## Mn₂Co₄SiGe [P4/nmm, #129], m/n superlattice, m = 2, n = 2
r2SCAN results
formation energy from the elements: -0.4 eV atom⁻¹